Calculated properties

| compound | system | method | remark | core-level Pt 4f7/2 binding energy (from the Fermi level, calibrated to one measured line) [eV] | core-level Pt 4f7/2 binding-energy shift (relative to the substrate's own line) [eV] | initial-state part of the Pt 4f7/2 shift (relative to the substrate's own line) [eV] | final-state (screening) part of the Pt 4f7/2 shift (relative to the substrate's own line) [eV] |
|---|---|---|---|---|---|---|---|
| bare Pt(111) | surface Pt atom (bonded to 9 Pt, and to Mo of the adsorbate; 0.1 Å above the adsorbate-free surface's top heavy atom) beside the adsorbed product of the step MoOCl4 → MoOCl3* + Cl*, coverage 0.94 per nm² | r²SCAN ΔSCF on r²SCAN+rVV10 geometries | its lab check passed, but had no case like this; the program warned about the relaxation's electronic state; the product may have lower forms | 71.46 | 0.40 | 0.01 | 0.39 |